Calculated properties

Compound, Space group, Case, Method, Result
rhombohedral YOF, -, initialized in the R-3m phase, SevenNet-l3i5 (machine-learned potential), energy relative to the P4/nmm structure -8.95 meV/atom
Cd4Hg2SSe5, "P3m1, no. 156", "+1% strain along [0001], no Poisson relaxation", r2SCAN, "energy relative to the unstrained cell 0.583 meV/atom; uniaxial stress, positive in tension 0.820 GPa"